DFT results

formula; symmetry; theory; result
K3Br2Cl; No. 164; r²SCAN+rVV10; V/N 33 Å^3/atom
Sr3AuGa3Ge2; No. 189; DFT-r2SCAN; "imaginary part of the dielectric constant due to interband transitions at 3 eV 15; imaginary part of the dielectric constant due to interband transitions at 5 eV 5.3"
K5Pa3Se8; No. 166; r²SCAN+rVV10; "ΔE_hull 44 meV atom⁻¹; atomization energy per atom 4.53 eV per atom; calculated density 5.15 g/cm³; formation energy per atom including spin-orbit coupling -1.594 eV per atom"
Ti6VRh5; No. 65; DFT-r2SCAN; "mean Ti Bader volume 9.9 Å3; mean V Bader volume 14.1 Å3; mean Rh Bader volume 20.4 Å3"